{"compound": "Rb2ThSnS4", "space_group": "P2/m", "system": "neutral Th_i, supercell size: 32 atoms, reference: pure elements", "method": "DFT-r2SCAN", "formation energy [eV]": -1.02}
{"compound": "WMo7N4", "space_group": "Pmm2", "system": "neutral Mo vacancy (site 6 of 7), 24-atom cell, from the pure elements", "method": "DFT-r2SCAN", "formation energy [eV]": 1.57}
{"compound": "Sc2FeSiSn", "space_group": "C2/m", "system": "neutral Fe-on-Si antisite, 30-atom cell, from the pure elements", "method": "DFT-r2SCAN", "remark": "doubtful: it includes the strain energy of another functional's geometry", "formation energy [eV]": 1.47}
{"compound": "SnSi5Ge6", "space_group": "P2", "system": "neutral Si interstitial, 24-atom cell, from the pure elements", "method": "DFT-HSE06", "remark": "doubtful: it includes the strain energy of another functional's geometry", "formation energy [eV]": 4.40}